At the PET-OMat-S (machine-learned potential) level, B₄P₂NSb (P4̄m2) shows a frequency of the lowest Γ-point optical mode (negative values denote imaginary frequencies) of -237.2 1/cm.

According to optPBE-vdW, KLiTe (P-6m2) has a frequency of the lowest Γ-point optical mode (negative values denote imaginary frequencies) of 91.91 1/cm.

According to MACE-MPA-0 (machine-learned potential), Ba₂PdAuP₂ (P6̄m2) (under 4 GPa) has a frequency of the lowest Γ-point optical mode (negative values denote imaginary frequencies) of 68.19 1/cm.

According to DFT-r2SCAN, Ta₃Mn (Cmmm) has a frequency of the lowest Γ-point optical mode (negative values denote imaginary frequencies) of 81.34 1/cm.